Computed values

Within harmonic transition-state theory on RPBE//rev-vdW-DF2, cyclo[CCH2CH2CH(O)CHCH2CH2CH]* + O* → cyclo[CCH(O)CH2CH2CCHCH2CH2]* + OH* on Ru(0001) is found to have a log10(kf/s⁻¹) at 200 °C, per site at unit coverages of -1.0, a log10(kf/s⁻¹) at 300 °C, per site at unit coverages of 1.5, a log10(kf/s⁻¹) at 400 °C, per site at unit coverages of 3.2 and a log10 of the reverse reaction rate per site in s⁻¹ at unit coverages and 300 °C of 5.8.
Within harmonic transition-state theory on RPBE//rev-vdW-DF2, the reaction NiCp2* + H* → Ni(Cp)* + CpH* on Ni-terminated δ-Ni2Si(100) (axes b < a < c) (remark: the path may rise further; only an estimate, as no saddle converged) is found to have a log10(kf/s⁻¹) at 200 °C, per site at unit coverages of 0.2, a log10(kf/s⁻¹) at 300 °C, per site at unit coverages of 2.6, a log10(kf/s⁻¹) at 400 °C, per site at unit coverages of 4.3 and a log10 of the reverse reaction rate per site in s⁻¹ at unit coverages and 300 °C of -13.4.
Within harmonic transition-state theory on rev-vdW-DF2, Al(N(CH3)2)(CH3)* → Al(CH3)* + N(CH3)2* on the Al-terminated Al3Ta(110) surface (remark: this method missed its lab check on barriers) is found to have a log10(k1/s⁻¹), forward step, T = 200 °C of 3.3, a log10(k1/s⁻¹), forward step, T = 300 °C of 5.1, a log10(k1/s⁻¹), forward step, T = 400 °C of 6.3 and a log10 of the reverse reaction rate per site in s⁻¹ at unit coverages and 300 °C of 9.1.
Within harmonic transition-state theory on r2SCAN+rVV10//rev-vdW-DF2, the reaction TiCp2* → Ti(cyclo[CCHCHCHCH])(Cp)* + H* on Al-terminated Al3Ti(110) (remark: the same calculation in rev-vdW-DF2 missed its lab check on barriers; a bond is so stretched that an adsorbate may be little more than its pieces; the barrier may be too low, as DFT didn't follow the whole path) is found to have a log10(k1/s⁻¹), forward step, T = 200 °C of 5.7, a log10(k1/s⁻¹), forward step, T = 300 °C of 6.9 and a log10(k1/s⁻¹), forward step, T = 400 °C of 7.8.
Within harmonic transition-state theory on rev-vdW-DF2, the elementary step CH2CHCCH2* + O* → CH2CCHCH* + OH* on Ir(111) (remark: this method missed its lab check on barriers) is found to have a log10(kf/s⁻¹) at 200 °C, per site at unit coverages of -0.6, a log10(kf/s⁻¹) at 300 °C, per site at unit coverages of 1.9, a log10(kf/s⁻¹) at 400 °C, per site at unit coverages of 3.6 and a log10 of the reverse reaction rate per site in s⁻¹ at unit coverages and 300 °C of 4.1.
conversion of the ring species cyclo[CH2CH2CH2CH2CH2]* to cyclo[CH2CH2CH2CH2CH]* with release of H* onto Al/Sc-terminated Al3Sc(111) was studied in harmonic transition-state theory on rev-vdW-DF2 (remark: this method missed its lab check on barriers), where its log10(k1/s⁻¹), forward step, T = 200 °C equals 2.9, its log10(k1/s⁻¹), forward step, T = 300 °C equals 4.6, its log10(k1/s⁻¹), forward step, T = 400 °C equals 5.7, its log10 of the reverse reaction rate per site in s⁻¹ at unit coverages and 300 °C equals 5.2 and its common logarithm of the reaction probability per molecule striking the surface from the gas at 300 °C equals -7.9.
the reaction CCCCC* → CCC* + C2* on Si-terminated tetragonal MoSi2(112) was studied in harmonic transition-state theory on RPBE//rev-vdW-DF2 (remark: the surface itself rearranges), where its log10(k1/s⁻¹), forward step, T = 200 °C equals -6.5, its log10(k1/s⁻¹), forward step, T = 300 °C equals -2.9, its log10(k1/s⁻¹), forward step, T = 400 °C equals -0.5 and its log10 of the reverse reaction rate per site in s⁻¹ at unit coverages and 300 °C equals 0.7.
Within harmonic transition-state theory on RPBE//rev-vdW-DF2, the surface reaction MoCl5* + SiCl3* ⟶ MoCl4* + SiCl4* on the Si-terminated Mo3Si(110) slab is found to have a log10(kf/s⁻¹) at 200 °C, per site at unit coverages of 1.8, a log10(kf/s⁻¹) at 300 °C, per site at unit coverages of 3.7 and a log10(kf/s⁻¹) at 400 °C, per site at unit coverages of 5.0.